{"compound": "Si(100)-2×1 fully covered by Cl-Si-Si-Cl dimers", "system": "one impact of a neutral 50 eV Ar atom, incident at 30° from the normal, on a line that passes 1.19 Å from Cl 1.9 Å above the top and 1.03 Å from Si 1.2 Å below the top, slab at 0 K", "method": "r2SCAN molecular dynamics", "remark": "one trajectory, not a mean", "final kinetic energy Ek of the atoms left behind after a 502 fs simulation [eV]": 12.80, "net potential energy gained by the end of the 502 fs simulation [eV]": 18.53, "energy lost to the surrounding solid (modeled as damping) by the end of the simulation at 502 fs [eV]": 16.40}